Calculated properties

formula  space group  functional  result
SrPtWO6  P312  DFT (r2SCAN)  mean on-site interatomic force constant (IFC) for Sr 94 N/m; mean on-site interatomic force constant (IFC) for Pt 648 N/m; mean on-site interatomic force constant (IFC) for W 547 N/m; mean on-site interatomic force constant (IFC) for O 232 N/m
Sr2ZnO3  Pnma, #62  DFT (r2SCAN)  mean on-site interatomic force constant (IFC) for Sr 130 N/m; mean on-site interatomic force constant (IFC) for Zn 176 N/m; mean on-site interatomic force constant (IFC) for O 128 N/m
Na5NpO6  C2/m, #12  DFT (r2SCAN)  mean on-site interatomic force constant (IFC) for Na 66 N/m; mean on-site interatomic force constant (IFC) for Np 835 N/m; mean on-site interatomic force constant (IFC) for O 154 N/m
AgRuF6  P-31c, #163  DFT (r2SCAN)  mean on-site interatomic force constant (IFC) for Ag 63 N/m; mean on-site interatomic force constant (IFC) for Ru 812 N/m; mean on-site interatomic force constant (IFC) for F 148 N/m